DFT results

With PET-OMat-S (machine-learned potential), we obtain for Ru2Co2Ag [I4mm] a modulus of rigidity (Hill average) of 84.20 GPa, a Young's modulus E in the Hill approximation of 216.9 GPa, an elastic modulus C11 of 325.1 GPa, an elastic modulus C12 of 77.60 GPa, an elastic modulus C13 of 130.1 GPa and an elastic modulus C33 of 218.8 GPa.
With PET-OMat-S (machine-learned potential), we obtain for Cs3K2AuSb2 [R-3m] a modulus of rigidity (Hill average) of 7.22 GPa, a Young's modulus E in the Hill approximation of 18.50 GPa, an elastic modulus C11 of 26.98 GPa, an elastic modulus C12 of 10.60 GPa, an elastic modulus C13 of 5.22 GPa and an elastic modulus C33 of 31.18 GPa.
With SevenNet-l3i5 (machine-learned potential), we obtain for BaSrCa₂As₂O [I4mm, #107] a modulus of rigidity (Hill average) of 26.78 GPa, a Young's modulus E in the Hill approximation of 67.33 GPa, an elastic modulus C11 of 91.45 GPa, an elastic modulus C12 of 36.35 GPa, an elastic modulus C13 of 22.99 GPa and an elastic modulus C33 of 73.60 GPa.
Calculations on Mn₄PdPtNi₄ [P4/m, #83] with PET-OMat-S (machine-learned potential) yield a modulus of rigidity (Hill average) of 62.71 GPa, a Young's modulus E in the Hill approximation of 165.1 GPa, an elastic modulus C11 of 220.3 GPa, an elastic modulus C12 of 83.21 GPa, an elastic modulus C13 of 139.5 GPa and an elastic modulus C33 of 190.9 GPa.
With PET-OMat-S (machine-learned potential), we obtain for CGeSi₃ [Imm2, #44] a modulus of rigidity (Hill average) of 74.56 GPa, a Young's modulus E in the Hill approximation of 181.6 GPa, a ν_VRH of 0.218, an estimated Vickers hardness (empirical correlation) of 11.26 GPa, an isotropic aggregate V_P of 7.721 km/s and a polycrystalline transverse sound velocity of 4.637 km/s.
Calculations on HfTaAl [P6₃/mmc, #194] with MACE-MPA-0 (machine-learned potential) yield a modulus of rigidity (Hill average) of 70.09 GPa, a Young's modulus E in the Hill approximation of 184.6 GPa, an elastic modulus C11 of 272.4 GPa, an elastic modulus C12 of 149.3 GPa, an elastic modulus C13 of 79.98 GPa and an elastic modulus C33 of 347.0 GPa.
Calculations on ZrNi₂Ge [P6₃/mmc, #194] with SevenNet-0 (machine-learned potential) yield a modulus of rigidity (Hill average) of 42.60 GPa, a Young's modulus E in the Hill approximation of 116.8 GPa, an elastic modulus C11 of 201.9 GPa, an elastic modulus C12 of 130.2 GPa, an elastic modulus C13 of 112.3 GPa and an elastic modulus C33 of 252.0 GPa.
With PBEsol, we obtain for RbHgTlCl₆ [P312, #149] a modulus of rigidity (Hill average) of 4.27 GPa, a Young's modulus E in the Hill approximation of 11.68 GPa, an elastic modulus C11 of 29.60 GPa, an elastic modulus C12 of 19.16 GPa and an elastic modulus C13 of 10.61 GPa.
Calculations on SnGeO4 [I-4m2] with SevenNet-l3i5+D3(BJ) (machine-learned potential) yield a modulus of rigidity (Hill average) of 57.57 GPa, a Young's modulus E in the Hill approximation of 153.6 GPa, an elastic modulus C11 of 276.9 GPa, an elastic modulus C12 of 78.01 GPa, an elastic modulus C13 of 117.4 GPa and an elastic modulus C33 of 210.2 GPa.
With SevenNet-0 (machine-learned potential), we obtain for MnNi2Al4 [R-3m] a modulus of rigidity (Hill average) of 42.21 GPa, a Young's modulus E in the Hill approximation of 113.5 GPa, an elastic modulus C11 of 181.9 GPa, an elastic modulus C12 of 97.33 GPa, an elastic modulus C13 of 83.05 GPa and an elastic modulus C33 of 207.5 GPa.
Calculations on Y3Ir3Sn [Cmcm] with MACE-MPA-0 (machine-learned potential) yield a modulus of rigidity (Hill average) of 32.17 GPa, a Young's modulus E in the Hill approximation of 87.89 GPa, a ν_VRH of 0.366, an isotropic aggregate V_P of 3.833 km/s, a polycrystalline transverse sound velocity of 1.762 km/s and a Debye temperature from elastic constants of 210.9 K.
With SevenNet-0 (machine-learned potential), we obtain for SrIrPd [Imma] (on the lattice of SrIrNi) a modulus of rigidity (Hill average) of 49.09 GPa, a Young's modulus E in the Hill approximation of 134.9 GPa, a ν_VRH of 0.374, an isotropic aggregate V_P of 4.568 km/s, a polycrystalline transverse sound velocity of 2.050 km/s and a Debye temperature from elastic constants of 261.2 K.
With MACE-MPA-0 (machine-learned potential), we obtain for HfCuIr₂Co₂Al₂ [P4̄m2, #115] a modulus of rigidity (Hill average) of 77.04 GPa, a Young's modulus E in the Hill approximation of 204.9 GPa, an elastic modulus C11 of 320.6 GPa, an elastic modulus C12 of 101.2 GPa, an elastic modulus C13 of 177.7 GPa and an elastic modulus C33 of 252.7 GPa.
With MACE-MPA-0 (machine-learned potential), we obtain for Y₂BiO₂ [I4/mmm, #139] a modulus of rigidity (Hill average) of 26.59 GPa, a Young's modulus E in the Hill approximation of 70.47 GPa, an elastic modulus C11 of 109.7 GPa, an elastic modulus C12 of 68.91 GPa, an elastic modulus C13 of 36.77 GPa and an elastic modulus C33 of 105.9 GPa.
With EAM (force field), we obtain for Zr₂Ni₂Cu [C2/c, #15] a modulus of rigidity (Hill average) of 44.86 GPa, a Young's modulus E in the Hill approximation of 120.9 GPa, a ν_VRH of 0.348, an isotropic aggregate V_P of 4.845 km/s, a polycrystalline transverse sound velocity of 2.340 km/s and a Debye temperature from elastic constants of 319.4 K.
With PET-OMat-S (machine-learned potential), we obtain for NbIr [Pnma, #62] a modulus of rigidity (Hill average) of 61.27 GPa, a Young's modulus E in the Hill approximation of 169.3 GPa, a ν_VRH of 0.382, an isotropic aggregate V_P of 4.715 km/s, a polycrystalline transverse sound velocity of 2.062 km/s and a Debye temperature from elastic constants of 272.7 K. In experiments on NbIr (L1_0, P4/mmm), the Young's modulus is 268 GPa.
Calculations on Na3Cu3P2S8 [P1] with PET-OMat-S (machine-learned potential) yield a modulus of rigidity (Hill average) of 14.12 GPa, a Young's modulus E in the Hill approximation of 38.13 GPa, a ν_VRH of 0.350, an isotropic aggregate V_P of 4.595 km/s, a polycrystalline transverse sound velocity of 2.206 km/s and a Debye temperature from elastic constants of 269.1 K.
With PET-MAD-S 1.6 (machine-learned potential), we obtain for NaHgS [C2/m] a modulus of rigidity (Hill average) of 6.67 GPa, a Young's modulus E in the Hill approximation of 17.52 GPa, a ν_VRH of 0.313, an isotropic aggregate V_P of 2.150 km/s, a polycrystalline transverse sound velocity of 1.122 km/s and a Debye temperature from elastic constants of 125.1 K.
With PBEsol, we obtain for RbK₂Cu₃Sb₂ [R3̄m, #166] (in the unit cell of RbK₂Cu₃As₂) a modulus of rigidity (Hill average) of 18.26 GPa, a Young's modulus E in the Hill approximation of 47.73 GPa, an elastic modulus C11 of 60.97 GPa, an elastic modulus C12 of 31.73 GPa and an elastic modulus C13 of 28.44 GPa.
With EAM (force field), we obtain for Fe₃Co₃Ni₄ [P3m1, #156] a modulus of rigidity (Hill average) of 52.79 GPa, a Young's modulus E in the Hill approximation of 141.6 GPa, an elastic modulus C11 of 236.6 GPa, an elastic modulus C12 of 148.2 GPa, an elastic modulus C13 of 75.31 GPa and an elastic modulus C33 of 269.5 GPa.
Calculations on GaB₃N₂P₂ [Pm, #6] with PET-MAD-S 1.6 (machine-learned potential) yield a modulus of rigidity (Hill average) of 60.47 GPa, a Young's modulus E in the Hill approximation of 157.6 GPa, a ν_VRH of 0.303, an isotropic aggregate V_P of 7.994 km/s, a polycrystalline transverse sound velocity of 4.250 km/s and a Debye temperature from elastic constants of 619.1 K.
With PET-OMat-S (machine-learned potential), we obtain for La4PTe3 [I4/mmm] a modulus of rigidity (Hill average) of 24.00 GPa, a Young's modulus E in the Hill approximation of 62.86 GPa, a structural energy difference relative to the Cmmm form of 43.59 meV per atom, a ν_VRH of 0.310, an isotropic aggregate V_P of 3.753 km/s and a polycrystalline transverse sound velocity of 1.971 km/s.
Calculations on Sc₂GaAlN₄ [I4̄, #82] with MACE-MPA-0 (machine-learned potential) yield a modulus of rigidity (Hill average) of 48.65 GPa, a Young's modulus E in the Hill approximation of 130.6 GPa, an elastic modulus C11 of 172.8 GPa, an elastic modulus C12 of 116.1 GPa, an elastic modulus C13 of 121.7 GPa and an elastic modulus C33 of 178.8 GPa.
With PET-MAD-S 1.6 (machine-learned potential), we obtain for Cs2AgAuTe2 [P-6m2] a modulus of rigidity (Hill average) of 13.98 GPa, a Young's modulus E in the Hill approximation of 35.45 GPa, an elastic modulus C11 of 62.25 GPa, an elastic modulus C12 of 28.05 GPa, an elastic modulus C13 of 14.11 GPa and an elastic modulus C33 of 24.49 GPa.
With SevenNet-l3i5 (machine-learned potential), we obtain for TaTiCo4Al2 [P4/mmm] a modulus of rigidity (Hill average) of 34.23 GPa, a Young's modulus E in the Hill approximation of 96.51 GPa, an elastic modulus C11 of 263.7 GPa, an elastic modulus C12 of 112.7 GPa, an elastic modulus C13 of 170.1 GPa and an elastic modulus C33 of 181.1 GPa.
Calculations on V₂CSb [P6₃/mmc, #194] with PET-OMat-S (machine-learned potential) yield a modulus of rigidity (Hill average) of 60.44 GPa, a Young's modulus E in the Hill approximation of 159.5 GPa, an elastic modulus C11 of 236.9 GPa, an elastic modulus C12 of 114.2 GPa, an elastic modulus C13 of 105.0 GPa and an elastic modulus C33 of 204.6 GPa.
With PET-OMat-S (machine-learned potential), we obtain for Ru₆Pd₅Ni [Immm, #71] a modulus of rigidity (Hill average) of 111.2 GPa, a Young's modulus E in the Hill approximation of 287.4 GPa, a ν_VRH of 0.292, an isotropic aggregate V_P of 5.678 km/s, a polycrystalline transverse sound velocity of 3.077 km/s and a Debye temperature from elastic constants of 423.1 K.
Calculations on Cd₂HgZnSeTe₃ [Pmm2, #25] with PET-OMat-S (machine-learned potential) yield a modulus of rigidity (Hill average) of 14.99 GPa, a Young's modulus E in the Hill approximation of 39.79 GPa, a ν_VRH of 0.327, an isotropic aggregate V_P of 3.127 km/s, a polycrystalline transverse sound velocity of 1.585 km/s and a Debye temperature from elastic constants of 164.7 K.
Calculations on Li₃PO₄ [I4̄2m, #121] with SevenNet-0 (machine-learned potential) yield a modulus of rigidity (Hill average) of 38.12 GPa, a Young's modulus E in the Hill approximation of 96.32 GPa, an elastic modulus C11 of 107.7 GPa, an elastic modulus C12 of 41.88 GPa, an elastic modulus C13 of 53.74 GPa and an elastic modulus C33 of 96.79 GPa.
Calculations on Sb₄Te₂S [R3̄m, #166] with PET-OMat-S+D3(BJ) (machine-learned potential) (remark: doubtful: it relaxed to a cell whose proportions differ from the given one's by over 8%) yield a modulus of rigidity (Hill average) of 17.33 GPa, a Young's modulus E in the Hill approximation of 45.33 GPa, an elastic modulus C11 of 71.09 GPa, an elastic modulus C12 of 27.46 GPa, an elastic modulus C13 of 32.59 GPa and an elastic modulus C33 of 40.30 GPa.
Calculations on In₂PAs [P4̄m2, #115] with PET-MAD-S 1.6 (machine-learned potential) yield a modulus of rigidity (Hill average) of 26.55 GPa, a Young's modulus E in the Hill approximation of 69.44 GPa, a structural energy difference relative to the P3m1 form of -9.87 meV per atom, a ν_VRH of 0.308, an estimated Vickers hardness (empirical correlation) of 4.009 GPa and an isotropic aggregate V_P of 4.308 km/s.
With MEAM (force field), we obtain for CrCo₈ [I4/mmm, #139] a modulus of rigidity (Hill average) of 77.51 GPa, a Young's modulus E in the Hill approximation of 205.4 GPa, an elastic modulus C11 of 306.6 GPa, an elastic modulus C12 of 128.6 GPa, an elastic modulus C13 of 152.1 GPa and an elastic modulus C33 of 278.9 GPa.